Simulation summary

## β-Si$_3$N$_4$(0001) with NH$_2$ and NH coverages of 6.0 and 6.0 nm⁻², band of the C-H stretch of CH3 bonded to N (mixed with the antisymmetric C-H stretch of CH3 bonded to N; the higher in wavenumber of 2 such; 2 modes per cell) at the reacting site before the step N-Hf(NH2)(NMe2)2* + NH3 → N-Hf(NH2)2(NMe2)* + HNMe2 (earlier: Hf(NMe2)4 binds at N-H and loses NMe2 as HNMe2, then NH3 replaces the grafted group's NMe2 with NH2, releasing HNMe2), 1.5 nm² per periodic cell
DFT (PBEsol) results
remark: not checked against measurements; rough, from few k-points
sum of the two in-plane components of the infrared intensity per cell: 34 km/mol